First-principles data

(11-20)-oriented KSr<sub>2</sub>AsI<sub>2</sub> surface in #187, 9.0 Å film by PET-MAD-S 1.6 (machine-learned potential) => surface energy 0.42 J/m2